Calculated properties

When the Au(4f7/2) photoemission peak of YAuSi (space group P6$_3$/mmc) is calculated with HSE06, the binding energy below the Fermi energy is 84.22 eV.